Computed values

At the r2SCAN's bands fitted to HSE06's (with spin-orbit coupling) level, tetragonal CuBe2BS4 (I-42m) (temperature: 300, bands: hse06, carriers: holes, doping: 19) shows a bandgap of the input band structure (HSE06 with SOC) of 3.35 eV. At the r2SCAN's bands fitted to HSE06's (with spin-orbit coupling) level, rhombohedral BiAlBr6 (R3) (temperature: 300, bands: hse06, carriers: holes, doping: 19) shows a bandgap of the input band structure (HSE06 with SOC) of 2.98 eV. At the r2SCAN's bands fitted to HSE06's (with spin-orbit coupling) level, defect chalcopyrite zinc gallium telluride (temperature: 300, bands: hse06, carriers: electrons, doping: 19) shows a bandgap of the input band structure (HSE06 with SOC) of 1.52 eV. At the r2SCAN's bands fitted to HSE06's (with spin-orbit coupling) level, rhombohedral SrHgO2 (R-3m) (temperature: 300, bands: hse06, carriers: holes, doping: 19) shows a bandgap of the input band structure (HSE06 with SOC) of 3.98 eV. At the r2SCAN's bands fitted to HSE06's (with spin-orbit coupling) level, trigonal YMgCBr (P-3m1) (temperature: 300, bands: hse06, carriers: electrons, doping: 19) shows a bandgap of the input band structure (HSE06 with SOC) of 2.60 eV. According to r2SCAN's bands fitted to HSE06's (with spin-orbit coupling), trigonal BaCdAsI (P-3m1) (temperature: 300, bands: hse06, carriers: electrons, doping: 19) has a bandgap of the input band structure (HSE06 with SOC) of 1.09 eV. At the r2SCAN's bands fitted to HSE06's (with spin-orbit coupling) level, triclinic ordered PdBr0.5Cl1.5 (P1) (temperature: 300, bands: hse06, carriers: holes, doping: 19) shows a bandgap of the input band structure (HSE06 with SOC) of 1.86 eV.